r2SCAN run on (151) orthorhombic Ga3Fe2Mn surface (space group Cmmm) finished: surface energy = 1.4 J/m²
r2SCAN run on (510) monoclinic Cu13Ge2 surface (space group C2/m) finished: surface energy = 1.3 J/m²
r2SCAN run on (101) orthorhombic Ir3Si4 surface (space group Pnma) finished: surface energy = 2.0 J/m²
r2SCAN+U run on (11-1) wolframite-type MoMnO4 surface (space group P2/c) finished: surface energy = 0.7 J/m²